HgSe2 (Pa-3) by MACE-MPA-0 (machine-learned potential) (remark: without LO-TO splitting) → ω_max(Γ) 237 cm⁻¹
Al₃In₃P₂Sb₄ (P3m1), under 0.5 GPa pressure by DFT-r2SCAN → dilatation ΔV/V -0.889 %
S₃TeW₂ (P3m1) by DFT-PBEsol (remark: doubtful: it includes the strain energy of another functional's geometry) → formation energy per atom -0.64 eV/atom
YB₃O₆ (yttrium metaborate) (Ibam) by DFT-r2SCAN → V/N 9.8 Å^3/atom
SeSn₃Zr₅ (P6₃/mcm), (0001) biaxial strain, ε = -1.6% by PET-OMAD-S (machine-learned potential) → V/N 20.5 Å^3/atom
Al₃As₂Sb (Imm2), +1.6% uniaxial deformation along [100] by PET-MAD-S 1.6+D3(BJ) (machine-learned potential) (remark: without LO-TO splitting) → ω_max(Γ) 353 cm⁻¹
AgHgIn6 (P-6m2) by DFT-PBE → V/N 25.5 Å^3/atom
AsAuSSe (R3m), under 3 GPa pressure by vdW-DF-cx (remark: doubtful: the gap is so narrow that the bands may be inverted) → CBM effective mass 0.19 m_0
CGeSiSn (P3m1) by AM05 → N(E) within ~0.2 eV of E_F 0.071 states/eV per atom
ClMgN₃Zr₂ (P4/mmm) by PET-OMAD-S (machine-learned potential) (remark: without LO-TO splitting) → ω_max(Γ) 657 cm⁻¹
Br₃Cs₂I₃Pb₂ (Pmmm) by SCAN (remark: doubtful: it includes the strain energy of another functional's geometry) → formation energy per atom -1.39 eV/atom
CrHI (P6₃/mmc) by DFT-PBE → formation energy per atom 0.04 eV/atom
Br₂CsIPb (P4/mmm), (100) biaxial strain, ε = -0.8% by DFT-PBEsol → V/N 42.8 Å^3/atom
AsNY₂ (P3m1) by DFT-r2SCAN → calculated direct band gap 1.721 eV
LuO₈Ta₂Y (C2), (001) biaxial strain, ε = -1.2% by MACE-MPA-0 (machine-learned potential) → strain energy per atom 2.677 meV atom⁻¹, mean in-plane stress σ_∥ (positive = tensile) -2.961 GPa
Ru4SiGe (P-6m2) by r2SCAN+rVV10 (remark: doubtful: it includes the strain energy of another functional's geometry) → formation energy per atom -0.03 eV/atom